DFT results

r2SCAN+rVV10 run on a shorted capacitor of polar (Pca21) Hf0.5Zr0.5O2 (001) between Mo(110) electrodes, 8 cation planes thick, ordered alloy, bcc Mo strained to fit the film, abrupt single-domain model, polarization counted from cubic fluorite, with Sc in place of all the outermost cations and 1/2 O removed for each outermost cation at its top interface, polarized toward the top interface, at the interface that the polarization points away from (remark: not checked against measurements; the film became distorted at an interface) finished: areal density of contacts from the film's Zr to the electrode's Mo = 13.9 per nm², shortest length of contacts from the film's Zr to the electrode's Mo = 2.94 Å, mean length of contacts from the film's Zr to the electrode's Mo = 3.38 Å